First-principles data

We ran r²SCAN on BiCd2HfO6 (space group R3) and found that its formation enthalpy is -1.91 eV/atom.

When Zn2Sr (space group #191) is calculated with r²SCAN, the formation enthalpy is -0.24 eV/atom.

We ran r²SCAN on tau1-Al3Fe3Si2 and found that its formation enthalpy is -0.18 eV/atom.

When MoAs2S (space group #12) is calculated with r²SCAN, the formation enthalpy is -0.41 eV/atom.

When Rh3La (space group #166) is calculated with r²SCAN, the formation enthalpy is -0.55 eV/atom.

We ran r2SCAN+U+rVV10 on PuVCl6 (space group C2/m) and found that its formation enthalpy is -1.88 eV/atom.

We ran r²SCAN on AcLiSiO4 (space group #62) and found that its formation enthalpy is -3.22 eV/atom.

We ran r²SCAN on Zn4MgSc3 (space group #139) and found that its formation enthalpy is -0.37 eV/atom.